- a-SiO₂ (4.1 OH/nm²), tricarbonyl(trimethylenemethane)ruthenium adsorbed, A = 1.45 nm², P = 10 Pa: transition-state theory on rev-vdW-DF2//r²SCAN+rVV10 (remark: not checked against measurements; one patch of a glass that a learned potential made; the reference surface relaxed to a lower form; the slab has a lower form) log10 θ_mol,eq (fractional, non-reactive) at 250 °C -7.6